First-principles data

BiHgOS in C2/m; r2SCAN+rVV10; calculated direct band gap: 2.04 eV